Computed values

HSE06 with spin–orbit coupling run on InGaAs (87.5% In)/InAlAs (81.25% In) on a (001) In₀.₈₇₅Al₀.₁₂₅As substrate finished: conduction band offset ΔEc (positive if lower in the first layer) = 0.246 eV, valence band offset ΔEv (positive if lower in the second layer) = 0.0917 eV, calculated bandgap of the first layer = 0.338 eV, calculated bandgap of the second layer = 0.676 eV
r²SCAN+rVV10 run on trigonal SrMg₂Sb₂(0001)/hexagonal SrP(101̄0) finished: separation work = 1.06 J/m², shortest interatomic distance across the interface = 2.52 Å, dipole-induced potential shift at the interface = 0.478 eV
r²SCAN+rVV10 run on BL NbCrSe₅ (remark: this method failed a lab check: work of separation) finished: interfacial work of separation = 0.435 J/m²
a dielectric-dependent hybrid with spin–orbit coupling run on PbZr0.75Ti0.25O3/SrZr0.75Ti0.25O3 on PbZr0.75Ti0.25O3(001) finished: valence band offset ΔEv (positive if lower in the second layer) = 1.06 eV, calculated bandgap of the first layer = 3.23 eV, calculated bandgap of the second layer = 4.68 eV
r²SCAN+rVV10 run on orthorhombic ZnSb(100)/cubic GaAs(100) finished: shortest interatomic distance across the interface = 2.39 Å, dipole-induced potential shift at the interface = -0.408 eV
r²SCAN+rVV10 run on bilayer Bi2Te3 finished: normal stiffness = 33.1 GPa/nm, interlayer sliding stiffness = 17.2 GPa/nm, interlayer gap measured between outermost atom centers = 2.99 Å
r²SCAN+rVV10 run on RuAl(110) on Li-ended LiAlO2(101) (γ-LiAlO2 structure) (remark: this method failed a lab check: a work of adhesion's change between two substrates) finished: ideal work of separation (W_sep) = 0.860 J/m², work of adhesion Wad (at most 2γ_metal) = 0.863 J/m², contact angle (CA) = 133 degrees
r²SCAN+rVV10 run on Fm-3m CoSi2(111) on P-3m1 SnSe2(0001) finished: shortest interatomic distance across the interface = 2.30 Å, dipole-induced potential shift at the interface = -0.206 eV
r2SCAN meta-GGA run on PbAl₂O₄ (#40) finished: shear modulus G = 41 GPa, Young modulus = 105 GPa
r²SCAN+rVV10 with HSE06 band edges run on R-3m PdCoO2(01-12) on P63mc AlN(0001)A, fit 2 (remark: this method failed a lab check: a barrier's change between two metals on one substrate) finished: n-type Schottky barrier = 3.49 eV, p-type Schottky barrier = 2.16 eV
HSE06 hybrid DFT run on chalcopyrite ZnSiAs₂ (#122) finished: calculated VBM–CBM gap = 1.75 eV [expt.: band gap = 1.7 eV (chalcopyrite, 298 K)]
r2SCAN meta-GGA run on SrBi2Nb2O9 (Cmc21) finished: net magnetic moment μ = 0.00 μ_B/atom
r²SCAN+rVV10 with HSE06 band edges run on Pnma Ca2GeO4(100) on P63mc BeO(10-10) finished: valence band offset ΔEv (positive if lower in the substrate) = 1.16 eV, conduction band offset ΔEc (positive if lower in the substrate) = -2.98 eV
r²SCAN+rVV10 run on vertical InOCl/GeS heterostructure of monolayers finished: interlayer adhesion energy = 11.1 meV/Å², interlayer distance = 3.29 Å, interface dipole (ID) = -0.0674 eV
r²SCAN+rVV10 with HSE06 band edges run on P63/mmc Ti3Al(0001) on I4/mmm Ba2ZrS4(001) (remark: this method failed a lab check: a barrier's change between two metals on one substrate) finished: n-type Schottky barrier = -1.33 eV, p-type Schottky barrier = 2.69 eV
r²SCAN+rVV10 with HSE06 band edges run on tetragonal AlInAs₂(112) [zincblende (110)] covered by monoclinic XeF₄(102̄) finished: valence band offset ΔEv (positive if lower in the substrate) = -2.99 eV, conduction band offset ΔEc (positive if lower in the substrate) = 0.259 eV